Computed values

PBEsol predicts that the point defect Al_Pt in BaPt4Ge12 (space group Im-3, cubic) (1 in 8) has an electronic density of states near the Fermi level (within about 0.4 eV) of 0.453 states/eV per atom.
r2SCAN+rVV10 predicts that the (001) surface of Ru5Rh (space group C2/m) (8.5 Å film) has a surface energy of 3.01 J m⁻².
optB88-vdW predicts that the (100) BaZn2AsSb surface (space group P4/nmm, tetragonal) (7.3 Å film) has an E_vac − E_F of 3.83 eV.
PBEsol gives the (001) surface of HfTi4C2N3 (space group C2/m) (14.5 Å film) an E_vac − E_F of 3.84 eV.